[DFT-LDA] In3Sn3GaBi [Pmm2, orthorhombic]: density of states N(E) averaged over approximately E_F ± 0.4 eV = 0.479 states/eV per atom
[r²SCAN] CuZnCdInS4 [I-4, tetragonal]: calculated energy band gap = 0.89 eV
[PET-MAD-S 1.6 (machine-learned potential)] Y3Ir7B2 [C2/m], neutral B vacancy, 36-atom cell, from the pure elements: defect formation enthalpy ΔH_f = 1.88 eV
[WC] VCu2 [P6/mmm, hexagonal], (10-10) face, 14.3-Å-thick slab: density of states N(E) averaged over approximately E_F ± 0.2 eV = 0.816 states/eV per atom
[r²SCAN] BaPdSb2 [P21/m], neutral Ba vacancy, 32-atom cell: mean outward displacement of first-shell atoms from the defect site = -0.026 Å, largest atomic shift in the host crystal = 0.107 Å
[PBEsol+DMFT] MgZr3Co2 [P4/mmm, tetragonal], (110) face, 4.3-Å-thick slab: maximum long-time d-shell magnetic moment in the paramagnetic phase = 0.095 Bohr magnetons, maximum short-time (τ = 0) d-shell moment = 1.448 Bohr magnetons, mass enhancement factor = 1.079
[r²SCAN] Zr2Pd2Cu2GaAl [P-4m2, tetragonal], neutral Al on the Ga site, 32 atoms per supercell: mean outward displacement of first-shell atoms from the defect site = -0.038 Å, largest atomic shift in the host crystal = 0.040 Å
[EV93] TiWPt2Si4 [P2/m, monoclinic]: density of states N(E) averaged over approximately E_F ± 0.4 eV = 0.402 states/eV per atom
[TM] LaIrAl [P-62m], (10-10) surface, 6.1 Å film (remark: doubtful: it includes the strain energy of another functional's geometry): γ_surf = 1.38 J m-2
[HISS] V12NiSi3 [Pmmm, orthorhombic], neutral Si on the vanadium site (site 1 of 5), 32 atoms per supercell: density of states N(E) averaged over approximately E_F ± 0.4 eV = 0.599 states/eV per atom
[HSE] PtPd3P [C2/m, monoclinic], (110) face, 10.6-Å-thick slab: density of states N(E) averaged over approximately E_F ± 0.2 eV = 0.349 states/eV per atom
[vdW-DF-cx] Mg2La3Au3Sn [Amm2, orthorhombic] (remark: doubtful: it includes the strain energy of another functional's geometry): formation energy from the elements = -0.73 eV atom⁻¹
[HSE] Ge2Si5 [C2/m, monoclinic]: calculated direct band gap = 1.197 eV
[rVV10] PtPd3Se8 [C2/m], sheet, 1 layer: calculated direct band gap = 0.951 eV
[r²SCAN] KMnVF6 [P312, trigonal]: formation energy from the elements = -3.10 eV atom⁻¹
[DFT-LDA] TlGaF6 [R-3, rhombohedral], Ge dopant on a Tl site, 1 in every 4 substituted (remark: doubtful): cell spin magnetic moment = 0.003 Bohr magnetons, maximum atom-resolved spin moment = 0.000 Bohr magnetons
[r²SCAN+D3(BJ)] VMoSe3Te [Imm2, orthorhombic]: density of states N(E) averaged over approximately E_F ± 0.4 eV = 0.322 states/eV per atom, spin polarisation of the electronic states near the Fermi level = 3.97 %, maximum atom-resolved spin moment = 1.177 Bohr magnetons
[r²SCAN] Cd5S3Te2 [Cm], neutral S-on-Cd antisite (site 4 of 5), 30-atom cell, from the pure elements: defect formation enthalpy ΔH_f = 2.71 eV
[mBEEF] CaGe2O5 [P-1, triclinic], Na dopant on a Ge site (site 1 of 3), 1 in every 8 substituted: cell spin magnetic moment = 3 Bohr magnetons, maximum atom-resolved spin moment = 0.728 Bohr magnetons
[DFT-LDA] Ti2ZnSn [P4/mmm, tetragonal]: density of states N(E) averaged over approximately E_F ± 0.4 eV = 0.839 states/eV per atom
[B3LYP] Sr2Te3Se3 [Cm, monoclinic]: threshold energy for strong absorption (10 per micrometer) = 2.490 eV, reflectance R at λ = 589 nm = 33.71 %, real refractive index (589 nm) = 3.769, extinction coefficient k at 589 nm = 0.008, real refractive index (193 nm) = 1.756, extinction coefficient k at 193 nm = 1.750
[PET-MAD-S 1.6 (machine-learned potential)] In3GaAs2Sb2 [C2/m] (remark: without LO-TO splitting): highest phonon wavenumber at q = 0 (without LO–TO splitting) = 171 cm^-1
[HSE] FeCo6Ni2, (001) film, film thickness ~10 Å, plane indexed on the ordered lattice, Pt replacing the outermost Co atoms: work function = 4.88 eV
[mBEEF] K4Cu2SbBi [Amm2, orthorhombic], Sn dopant on a Sb site, 1 in every 4 substituted (remark: doubtful: it includes the strain energy of another functional's geometry): substitution energy E_sub = 1.50 eV